Calculations on vacancy-mediated Mg diffusion in cubic AlIr in Pm3̄m, cubic (substitutional on the Al site, paired with V_Al) with RPBE on r2SCAN geometries (remark: not checked against measurements) yield a solute–vacancy binding enthalpy at 0 K (positive when the pair is bound) of -0.11 eV. Calculations on vacancy-mediated Sc diffusion in orthorhombic TiSi₂ in Cmcm, orthorhombic (replacing titanium, paired with a titanium vacancy, with a < c < b) with PBEsol on r2SCAN geometries (remark: not checked against measurements) yield a solute–vacancy binding enthalpy at 0 K (positive when the pair is bound) of 0.03 eV. With DFT-r2SCAN, we obtain for vacancy-mediated Na diffusion in cubic AlMo₃ in Pm3̄n, cubic (substitutional on the Mo site, paired with V_Mo) (remark: not checked against measurements) a solute–vacancy binding enthalpy at 0 K (positive when the pair is bound) of 1.49 eV. With RPBE on r2SCAN geometries, we obtain for vacancy-mediated Ca diffusion in cubic NiSi₂ in Fm3̄m, cubic (substitutional on the Si site, paired with V_Si) (remark: not checked against measurements) a solute–vacancy binding enthalpy at 0 K (positive when the pair is bound) of 1.16 eV. With DFT-r2SCAN, we obtain for vacancy-mediated Fe diffusion in tetragonal Al₃Ru₂ in I4/mmm, tetragonal (substitutional on the Ru site, paired with V_Ru) (remark: not checked against measurements) a solute–vacancy binding enthalpy at 0 K (positive when the pair is bound) of 0.18 eV.